Formula, Space group, Case, Theory, Remark, Result
HgSnYb, No. 186, -, TM, doubtful, electronic density of states near the Fermi level (within about 0.2 eV) 0.161 states/eV per atom
Cu5Ta, -, "(101) film, ~10 Å thick ({301} of the parent tetragonal lattice), outermost Cu replaced by Ag", r2SCAN, -, electronic density of states near the Fermi level (within about 0.2 eV) 0.423 states/eV per atom
fluorite-type PtSn2, Fm-3m, -, LDA, -, electronic density of states near the Fermi level (within about 0.2 eV) 0.358 states/eV per atom; mean Fermi velocity ⟨vF⟩ 8.793 10⁵ m/s
PuCl3, P63/m, "(0001) surface, 8.3 Å film", r2SCAN, doubtful, electronic density of states near the Fermi level (within about 0.2 eV) 1.262 states/eV per atom; spin polarisation of the electronic states near the Fermi level 100 %